According to r²SCAN, against HSE06's band edges, interstitial Na in MgBeAl2Si2N6 in P21 has a depth of the donor charge transition level from the CBM of 1.22 eV and a distance of the deepest charge transition level from the closer band edge of 1.22 eV.